rVV10 predicts that MoV₂S₆ in #148 (+2.4% uniaxial strain along [11-20]) (remark: without LO-TO splitting) has a highest optical phonon frequency at Γ of 405 cm⁻¹.
DFT-PBEsol predicts that Sc2ZrAlC in P4/mmm (remark: without LO-TO splitting) has a highest optical phonon frequency at Γ of 575 cm⁻¹.
DFT-HSE06 predicts that AuInTe₄ in #12 (+1.5% biaxial strain in the (001) plane) (remark: without LO-TO splitting) has a highest optical phonon frequency at Γ of 186 cm⁻¹.
DFT-PBEsol gives ZrRu₂TaN₄ in #10 (remark: without LO-TO splitting) a highest optical phonon frequency at Γ of 616 cm⁻¹.
DFT-HSE06 gives IrNi2InB in P4/mmm (remark: without LO-TO splitting) a highest optical phonon frequency at Γ of 701 cm⁻¹.
r²SCAN+D4 gives PoAlGaTe₄ in #82 (remark: without LO-TO splitting) a highest optical phonon frequency at Γ of 328 cm⁻¹.
PET-OMat-S+D3(BJ) (machine-learned potential) gives Bi4Sb2S3 in P-3m1 (+2.25% biaxial strain in the (0001) plane) (remark: without LO-TO splitting) a highest optical phonon frequency at Γ of 205 cm⁻¹.
HISS gives Pd₃Ge in #221 (on the lattice of Pd3Sn) (remark: without LO-TO splitting) a highest optical phonon frequency at Γ of 190 cm⁻¹.
PET-OMAD-S (machine-learned potential) gives Ti₂Sn₃C₅ in #160 (remark: without LO-TO splitting) a highest optical phonon frequency at Γ of 707 cm⁻¹.
MACE-MPA-0 (machine-learned potential) gives CaRu₂Ge₂ in #139 (remark: without LO-TO splitting) a highest optical phonon frequency at Γ of 249 cm⁻¹.
DFT-r2SCAN predicts that Al2PSb in C2/m (on the lattice of Ga2PSb) (remark: without LO-TO splitting) has a highest optical phonon frequency at Γ of 306 cm⁻¹.
HSE12s gives TaV₃P₂ in #107 (remark: without LO-TO splitting) a highest optical phonon frequency at Γ of 472 cm⁻¹.
r²SCAN+D3(BJ) gives BeCa₃O₄ in #121 (remark: without LO-TO splitting) a highest optical phonon frequency at Γ of 620 cm⁻¹.
PET-OMat-S (machine-learned potential) predicts that Co₃Ge in #221 (remark: without LO-TO splitting) has a highest optical phonon frequency at Γ of 262 cm⁻¹.
r²SCAN+D3(BJ)-ATM gives CaSnN₂ in #122 (remark: without LO-TO splitting) a highest optical phonon frequency at Γ of 674 cm⁻¹.
DFT-PBEsol gives WC-type niobium mononitride (+1.2% shear strain between [11-20] and [0001]) (remark: without LO-TO splitting) a highest optical phonon frequency at Γ of 554 cm⁻¹.
DFT-PBEsol gives Ca₂BiTaO₆ in #148 (remark: without LO-TO splitting) a highest optical phonon frequency at Γ of 743 cm⁻¹.
HSE06+D3 predicts that TlBiCl6 in P312 (on the lattice of InBiCl6) (remark: without LO-TO splitting) has a highest optical phonon frequency at Γ of 256 cm⁻¹.
DFT-PBEsol gives Cu₆In₂N in #225 (remark: doubtful: two programs disagree under PBEsol; without LO-TO splitting) a highest optical phonon frequency at Γ of 390 cm⁻¹.
DFT-PBEsol gives K₃Ag₃Sb₂ in #166 (remark: without LO-TO splitting) a highest optical phonon frequency at Γ of 206 cm⁻¹.
HISS predicts that NbPd₂Al in #123 (at 8 GPa) (remark: without LO-TO splitting) has a highest optical phonon frequency at Γ of 333 cm⁻¹.
DFT-PBEsol predicts that L12 CrNi₃ in #221 (-1% uniaxial strain along [001]) (remark: without LO-TO splitting) has a highest optical phonon frequency at Γ of 292 cm⁻¹.
DFT-HSE06 predicts that In₂Al₂P₃As in #115 (+1.5% uniaxial strain along [110]) (remark: without LO-TO splitting) has a highest optical phonon frequency at Γ of 421 cm⁻¹.
MACE-MPA-0 (machine-learned potential) gives CoPt₄Ni in #123 (+2.25% uniaxial strain along [100]) (remark: without LO-TO splitting) a highest optical phonon frequency at Γ of 226 cm⁻¹.
DFT-PBEsol predicts that YAlF₆ in #225 (remark: without LO-TO splitting) has a highest optical phonon frequency at Γ of 649 cm⁻¹.
DFT-HSE06 predicts that MgBiS₂I in #12 (remark: without LO-TO splitting) has a highest optical phonon frequency at Γ of 320 cm⁻¹.
DFT-PBEsol gives SrRuNiO₆ in #149 (remark: without LO-TO splitting) a highest optical phonon frequency at Γ of 688 cm⁻¹.
DFT-PBEsol predicts that AgBa₂TlI₆ in #146 (on the lattice of KBa2TlI6) (remark: without LO-TO splitting) has a highest optical phonon frequency at Γ of 111 cm⁻¹.
DFT-HSE06 gives Cu₂HgSiSeS₂Te in #8 (-1.5% uniaxial strain along [100]) (remark: without LO-TO splitting) a highest optical phonon frequency at Γ of 477 cm⁻¹.
DFT (LDA) gives HgInAt₄ in #82 (remark: without LO-TO splitting) a highest optical phonon frequency at Γ of 118 cm⁻¹.
DFT-r2SCAN predicts that MgHg₄Se₂Te₃ in #160 (remark: without LO-TO splitting) has a highest optical phonon frequency at Γ of 260 cm⁻¹.
DFT-PBEsol gives Cs₃NaS in #221 (on the lattice of Cs3NaSe) (remark: without LO-TO splitting) a highest optical phonon frequency at Γ of 94 cm⁻¹.